{"compound": "orthorhombic La2CuO4", "space_group": "Cmce", "system": "neutral missing lanthanum atom (V_{La}), 28-atom cell, from the pure elements", "method": "SevenNet-l3i5 (machine-learned potential)", "E_f [eV]": 8.38}
{"compound": "monoclinic Cd4S2SeTe", "space_group": "Pm", "system": "neutral cadmium-on-tellurium antisite defect (Cd_{Te}), 32-atom cell, from the pure elements", "method": "SCAN", "remark": "doubtful: it includes the strain energy of another functional's geometry", "E_f [eV]": 2.55}
{"compound": "trigonal W2Mo2S5Se3", "space_group": "P3m1", "system": "neutral missing molybdenum atom (V_{Mo}) (site 2 of 2), 36-atom cell, from the pure elements", "method": "r2SCAN+D3(BJ)", "E_f [eV]": 6.08}
{"compound": "cubic ZrN", "system": "neutral hydrogen interstitial (H_{i}), 32-atom cell, Zr-rich", "method": "PBE", "remark": "doubtful: it includes the strain energy of another functional's geometry", "E_f [eV]": 1.57}
{"compound": "fcc Cu", "system": "neutral nitrogen interstitial (N_{i}), 27-atom cell, from the pure elements", "method": "AM05", "remark": "doubtful: it includes the strain energy of another functional's geometry", "E_f [eV]": 2.15}
{"compound": "triclinic Ga3Al3AsSb5", "space_group": "P1", "system": "neutral arsenic-on-gallium antisite defect (As_{Ga}) (next to 1 As and 3 Sb), 24-atom cell, from the pure elements", "method": "PBE+D3(BJ)", "remark": "doubtful: it includes the strain energy of another functional's geometry", "E_f [eV]": 1.47}
{"compound": "Hf2S3Se", "space_group": "P3m1", "system": "neutral S-on-Se antisite, 24-atom cell, from the pure elements", "method": "MACE-MPA-0+D3(BJ) (machine-learned potential)", "E_f [eV]": -0.52}
{"compound": "sodalite-type MgO", "system": "neutral native magnesium interstitial (Mg_{i}), 24-atom cell, Mg-rich", "method": "PBE", "E_f [eV]": 2.05}
{"compound": "cubic SnPb3Te4", "space_group": "Pm-3m", "system": "neutral missing lead atom (V_{Pb}), 32-atom cell, from the pure elements", "method": "PBE", "remark": "doubtful: it includes the strain energy of another functional's geometry", "E_f [eV]": 1.55}
{"compound": "Hf3TiO8", "space_group": "I-42m", "system": "neutral O vacancy (4-fold site), 24-atom cell, from the pure elements", "method": "PBE", "remark": "doubtful: it includes the strain energy of another functional's geometry", "E_f [eV]": 5.27}
{"compound": "Ba3P4", "space_group": "Cc", "system": "neutral Ba vacancy (site 2 of 2), 28-atom cell, P-rich", "method": "r2SCAN", "E_f [eV]": 1.71}
{"compound": "hexagonal Cu2AlSn", "space_group": "P-6m2", "system": "neutral missing aluminum atom (V_{Al}), 32-atom cell, from the pure elements", "method": "PBEsol", "remark": "doubtful", "E_f [eV]": 2.01}
{"compound": "trigonal Pb2Ge5Si5", "space_group": "P3m1", "system": "neutral missing silicon atom (V_{Si}) (site 5 of 5), 36-atom cell, from the pure elements", "method": "PET-OMat-S (machine-learned potential)", "E_f [eV]": -0.62}
{"compound": "CuPt-ordered AlGaAs2", "space_group": "R3m", "system": "neutral Ga vacancy, 28-atom cell, from the pure elements", "method": "PET-OMat-S (machine-learned potential)", "E_f [eV]": 3.39}
{"compound": "Pt2Ni2SiGe3", "space_group": "Pm", "system": "neutral Ge-on-Ni antisite (next to 4 Ge, 4 Pt and 2 Si), 32-atom cell, from the pure elements", "method": "SevenNet-l3i5 (machine-learned potential)", "E_f [eV]": 1.62}
{"compound": "hexagonal Hf2ZrW3N6", "space_group": "P-6", "system": "neutral missing tungsten atom (V_{W}) (6-fold site), 36-atom cell, from the pure elements", "method": "PBE", "remark": "doubtful: it includes the strain energy of another functional's geometry", "E_f [eV]": 2.04}